HSE06 hybrid DFT gives Sc4AuCu2Ga (R-3m) a lowest optical phonon at the zone centre (negative if imaginary) of 54.47 cm⁻¹.

PET-OMat-S (machine-learned potential) gives CuSn₂Sb₃ (Cc) a lowest optical phonon at the zone centre (negative if imaginary) of 30.65 cm⁻¹.

r²SCAN+D3(BJ) predicts that C₃H₅N₃O₈ (Cmc2₁) (at 2 GPa) has a lowest optical phonon at the zone centre (negative if imaginary) of 38.55 cm⁻¹.

PET-MAD-S 1.6 (machine-learned potential) predicts that LiNCO (R3m) has a lowest optical phonon at the zone centre (negative if imaginary) of 48.67 cm⁻¹.